DFT results

## Hf3Ir5B2 (space group P4/mbm), holes
HSE06 with spin–orbit coupling results
Seebeck coefficient at 600 K (doping 1e+18 per cm³): -1 μV/K
Seebeck coefficient at 600 K (doping 1e+19 per cm³): -1 μV/K
Seebeck coefficient at 600 K (doping 1e+21 per cm³): -3 μV/K

## BaCa2BiAs (space group P4mm), electrons
HSE06 with spin–orbit coupling results
Seebeck coefficient at 600 K (doping 1e+18 per cm³): -402 μV/K
Seebeck coefficient at 600 K (doping 1e+19 per cm³): -217 μV/K
Seebeck coefficient at 600 K (doping 1e+20 per cm³): -108 μV/K

## β-ZrI2, positive charge carriers (holes)
r2SCAN with spin–orbit coupling results
remark: The undoped crystal's own electrons and holes change the coefficient by 10 μV/K or more up to 10¹⁸ per cm³ at 300 K, up to 10²⁰ at 600 K and up to 10²⁰ at 900 K, and the second set's often at heavier doping and lower temperature too. Those values, of which some even have their sign reversed, hang on the gap, and on giving electrons and holes the same relaxation time. r2SCAN usually makes a gap too narrow. HSE06 gives these bands a gap of 0.65 eV
Seebeck coefficient at 600 K (doping 1e+18 per cm³): -9 μV/K

## Rh2MoO6 (space group P42/mnm, no. 136), n-type carriers
r2SCAN with spin–orbit coupling results
remark: The undoped crystal's own electrons and holes change the coefficient by 10 μV/K or more up to 10²¹ per cm³ at 300 K, up to 10²¹ at 600 K and up to 10²¹ at 900 K, and the second set's often at heavier doping and lower temperature too. Those values, of which some even have their sign reversed, hang on the overlap, and on giving electrons and holes the same relaxation time. r2SCAN can close a real gap. HSE06 gives these bands a gap of 0.63 eV
Seebeck coefficient at 600 K (doping 1e+18 per cm³): -7 μV/K

## Sc2GeO5 (space group C2/c, no. 15), n-type carriers
r2SCAN with spin–orbit coupling results
Seebeck coefficient at 600 K (doping 1e+21 per cm³): -95 μV/K

## Zn3(AsO4)2·4H2O (space group P-1), holes
HSE06 with spin–orbit coupling results
remark: The holes are so heavy that they may hop rather than move in bands, which the calculation assumes
Seebeck coefficient at 600 K (doping 1e+18 per cm³): 842 μV/K
Seebeck coefficient at 600 K (doping 1e+19 per cm³): 644 μV/K
Seebeck coefficient at 600 K (doping 1e+20 per cm³): 446 μV/K
Seebeck coefficient at 600 K (doping 1e+21 per cm³): 248 μV/K

## SrInAs (space group Pnma, no. 62), n-type carriers
HSE06 with spin–orbit coupling results
Seebeck coefficient at 600 K (doping 1e+18 per cm³): -3 μV/K
Seebeck coefficient at 600 K (doping 1e+19 per cm³): -4 μV/K

## D024 ZrPt3, positive charge carriers (holes)
r2SCAN with spin–orbit coupling results
remark: The undoped crystal's own electrons and holes change the coefficient by 10 μV/K or more up to 10²⁰ per cm³ at 300 K, up to 10²¹ at 600 K and up to 10²¹ at 900 K, and the second set's often at heavier doping and lower temperature too. Those values, of which some even have their sign reversed, hang on the overlap, and on giving electrons and holes the same relaxation time
Seebeck coefficient at 600 K (doping 1e+18 per cm³): -5 μV/K
Seebeck coefficient at 600 K (doping 1e+19 per cm³): -5 μV/K

## 4H-SnS2 (space group P63mc), holes
HSE06 with spin–orbit coupling results
Seebeck coefficient at 600 K (doping 1e+18 per cm³): 815 μV/K
Seebeck coefficient at 600 K (doping 1e+19 per cm³): 616 μV/K
Seebeck coefficient at 600 K (doping 1e+20 per cm³): 418 μV/K
Seebeck coefficient at 600 K (doping 1e+21 per cm³): 226 μV/K

## Au3GeP7 (space group P21/m, no. 11), positive charge carriers (holes)
r2SCAN with spin–orbit coupling results
remark: The undoped crystal's own electrons and holes change the coefficient by 10 μV/K or more up to 10²⁰ per cm³ at 300 K, up to 10²¹ at 600 K and up to 10²¹ at 900 K, and the second set's often at heavier doping and lower temperature too. Those values hang on the overlap, and on giving electrons and holes the same relaxation time. r2SCAN can close a real gap
Seebeck coefficient at 600 K (doping 1e+18 per cm³): 8 μV/K

## ZnTe (space group P63mc, no. 186), positive charge carriers (holes)
HSE06 with spin–orbit coupling results
Seebeck coefficient at 600 K (doping 1e+18 per cm³): 539 μV/K
Seebeck coefficient at 600 K (doping 1e+19 per cm³): 343 μV/K
Seebeck coefficient at 600 K (doping 1e+20 per cm³): 161 μV/K
Seebeck coefficient at 600 K (doping 1e+21 per cm³): 48 μV/K

## BiTa7O19 (space group P-6c2, no. 188), positive charge carriers (holes)
r2SCAN with spin–orbit coupling results
Seebeck coefficient at 600 K (doping 1e+18 per cm³): 752 μV/K
Seebeck coefficient at 600 K (doping 1e+19 per cm³): 553 μV/K
Seebeck coefficient at 600 K (doping 1e+20 per cm³): 355 μV/K
Seebeck coefficient at 600 K (doping 1e+21 per cm³): 158 μV/K

## Ba3Cd2Sb4 (space group C2/m, no. 12), positive charge carriers (holes)
r2SCAN with spin–orbit coupling results
remark: The undoped crystal's own electrons and holes change the coefficient by 10 μV/K or more up to 10²⁰ per cm³ at 300 K, up to 10²⁰ at 600 K and up to 10²¹ at 900 K, and the second set's often at heavier doping and lower temperature too. Those values, of which some even have their sign reversed, hang on the overlap, and on giving electrons and holes the same relaxation time. r2SCAN can close a real gap. HSE06 gives these bands no gap
Seebeck coefficient at 600 K (doping 1e+18 per cm³): -8 μV/K
Seebeck coefficient at 600 K (doping 1e+19 per cm³): -6 μV/K
Seebeck coefficient at 600 K (doping 1e+20 per cm³): 9 μV/K

## CsH5P2O6 (space group C2/c, no. 15), positive charge carriers (holes)
HSE06 with spin–orbit coupling results
remark: The holes are so heavy that they may hop rather than move in bands, which the calculation assumes
Seebeck coefficient at 600 K (doping 1e+18 per cm³): 811 μV/K
Seebeck coefficient at 600 K (doping 1e+19 per cm³): 613 μV/K
Seebeck coefficient at 600 K (doping 1e+20 per cm³): 414 μV/K
Seebeck coefficient at 600 K (doping 1e+21 per cm³): 215 μV/K

## Ba2Y3Si2O8F5 (space group Pba2, no. 32), n-type carriers
r2SCAN with spin–orbit coupling results
Seebeck coefficient at 600 K (doping 1e+21 per cm³): -9 μV/K

## FePS (space group P21/c, no. 14), positive charge carriers (holes)
HSE06 with spin–orbit coupling results
Seebeck coefficient at 600 K (doping 1e+18 per cm³): 623 μV/K
Seebeck coefficient at 600 K (doping 1e+19 per cm³): 426 μV/K
Seebeck coefficient at 600 K (doping 1e+20 per cm³): 240 μV/K
Seebeck coefficient at 600 K (doping 1e+21 per cm³): 118 μV/K